Simulation summary

formula	space group	case	method	remark	result
monoclinic tantalum niobium tungsten carbide (TaNbW$_2$C$_2$)	Pm	-	r²SCAN+rVV10	-	near-Fermi-level density of states (DOS, window half-width ≈ 0.2 eV) 0.378 states/eV per atom
hexagonal Sc$_2$SbBi	P6$_3$/mmc	(0001) biaxial strain, ε = +1.5%	PBEsol	-	near-Fermi-level density of states (DOS, window half-width ≈ 0.2 eV) 0.237 states/eV per atom; E(ε) − E(0) 3.554 meV atom⁻¹; direction-averaged in-plane stress σ$_{ip}$ (positive for tension) 1.403 GPa
Mo2Si3C5	R3m	+1% biaxial strain in the (0001) plane	HISS	-	near-Fermi-level density of states (DOS, window half-width ≈ 0.2 eV) 0.275 states/eV per atom; E(ε) − E(0) 3.482 meV atom⁻¹; direction-averaged in-plane stress σ$_{ip}$ (positive for tension) 5.122 GPa
orthorhombic hafnium niobium aluminum carbide (Hf$_2$NbAlC$_4$)	Pmmm	fixed Hf$_2$ZrAlC$_4$ cell	optPBE-vdW	-	near-Fermi-level density of states (DOS, window half-width ≈ 0.2 eV) 0.152 states/eV per atom
tetragonal SrRhGeSi$_2$	I4mm	-	LDA+SOC	-	near-Fermi-level density of states (DOS, window half-width ≈ 0.2 eV) 0.358 states/eV per atom
Nb4CuSn	I422	on the lattice of Nb4CuGa	SCAN	-	near-Fermi-level density of states (DOS, window half-width ≈ 0.2 eV) 0.705 states/eV per atom
YRh2NiB	P4/mmm	-	r²SCAN	-	near-Fermi-level density of states (DOS, window half-width ≈ 0.2 eV) 0.061 states/eV per atom
orthorhombic Ti-V compound Ti$_3$V	Cmcm	-	WC	-	near-Fermi-level density of states (DOS, window half-width ≈ 0.2 eV) 1.234 states/eV per atom
cubic V-Cu-Al compound VCu$_2$Al	Fm$\bar{3}$m	-	r²SCAN+SOC	-	near-Fermi-level density of states (DOS, window half-width ≈ 0.2 eV) 0.795 states/eV per atom; maximum local spin moment 1.676 μB; highest atom-resolved orbital moment m$_L$ in absolute value 0.030 μB
orthorhombic Zr-Al compound Zr$_3$Al	Pmmn	fixed Zr$_3$Sn cell	HSEsol	-	near-Fermi-level density of states (DOS, window half-width ≈ 0.2 eV) 0.590 states/eV per atom
tetragonal strontium gold silicide (SrAu$_2$Si$_2$)	I4/mmm	-	HSE12s	-	near-Fermi-level density of states (DOS, window half-width ≈ 0.2 eV) 0.262 states/eV per atom
orthorhombic Ir-Rh-Al compound IrRh$_2$Al$_3$	Cmmm	-	r²SCAN	-	near-Fermi-level density of states (DOS, window half-width ≈ 0.2 eV) 0.287 states/eV per atom; intraband plasma frequency ω$_p$ (isotropic average) 4.605 eV; orientation-averaged ρλ product 19.46 10⁻¹⁶ Ω m²
orthorhombic Ti-Mo-Al compound Ti$_3$Mo$_3$Al$_2$	Pmm2	-	r²SCAN+D3(BJ)+SOC	-	near-Fermi-level density of states (DOS, window half-width ≈ 0.2 eV) 1.252 states/eV per atom
orthorhombic Sr-La-Co compound SrLaCo	Cmcm	-	r²SCAN	-	near-Fermi-level density of states (DOS, window half-width ≈ 0.2 eV) 1.123 states/eV per atom
ZrPtCoAl	F-43m	-	HISS	not the ground state	near-Fermi-level density of states (DOS, window half-width ≈ 0.2 eV) 0.090 states/eV per atom; spin polarization near E$_F$ 96.72 %; maximum local spin moment 1.909 μB
orthorhombic Nb-Pd compound Nb$_2$Pd	Fmmm	(100) biaxial strain, ε = -1%	HSE12s	-	near-Fermi-level density of states (DOS, window half-width ≈ 0.2 eV) 0.568 states/eV per atom; mean magnitude of the group velocity on the Fermi surface 5.979 10⁵ m/s; E(ε) − E(0) 1.558 meV atom⁻¹; direction-averaged in-plane stress σ$_{ip}$ (positive for tension) -1.513 GPa
trigonal TiPtS$_2$Se$_2$	P$\bar{3}$m1	under an applied pressure of 6 GPa	rev-vdW-DF2	-	near-Fermi-level density of states (DOS, window half-width ≈ 0.2 eV) 0.240 states/eV per atom
trigonal Ag-Cu-Al compound Ag$_2$CuAl$_3$	P3m1	-	PBEsol	-	near-Fermi-level density of states (DOS, window half-width ≈ 0.2 eV) 0.285 states/eV per atom; Hill shear modulus 45.43 GPa; aggregate Young's modulus Y (VRH) 119.6 GPa; C11 162.2 GPa; C12 79.27 GPa; C13 70.03 GPa
rhombohedral UCdNAs	R$\bar{3}$m	-	PBEsol	-	near-Fermi-level density of states (DOS, window half-width ≈ 0.2 eV) 1.097 states/eV per atom; spin polarization near E$_F$ 70.17 %
hexagonal tantalum indium sulfide (TaInS$_2$)	P$\bar{6}$m2	+2.4% uniaxial deformation along [0001]	PBEsol	-	near-Fermi-level density of states (DOS, window half-width ≈ 0.2 eV) 0.355 states/eV per atom; mean magnitude of the group velocity on the Fermi surface 5.225 10⁵ m/s; intraband plasma frequency ω$_p$ (isotropic average) 3.734 eV; bare in-plane plasma frequency ω$_p$,ab 4.028 eV; c-axis Drude plasma frequency 3.062 eV; orientation-averaged ρλ product 21.71 10⁻¹⁶ Ω m²
SnCu	Cmcm	-	TPSS	-	near-Fermi-level density of states (DOS, window half-width ≈ 0.2 eV) 0.350 states/eV per atom; mean magnitude of the group velocity on the Fermi surface 10.82 10⁵ m/s
CoNiAgIr	Pmm2	-0.5% uniaxial strain along [010]	PBEsol	-	near-Fermi-level density of states (DOS, window half-width ≈ 0.2 eV) 1.399 states/eV per atom; mean magnitude of the group velocity on the Fermi surface 2.060 10⁵ m/s; spin polarization near E$_F$ -36.58 %; maximum local spin moment 1.641 μB; E(ε) − E(0) 0.345 meV atom⁻¹; uniaxial tensile stress (negative in compression) -1.344 GPa
rhombohedral In$_3$Al$_2$NAs$_4$	R3m	-	SCAN+rVV10	-	near-Fermi-level density of states (DOS, window half-width ≈ 0.2 eV) 0.056 states/eV per atom
Cu3AsS4	P-43m	-2% uniaxial strain along [110]	LDA	-	near-Fermi-level density of states (DOS, window half-width ≈ 0.2 eV) 0.312 states/eV per atom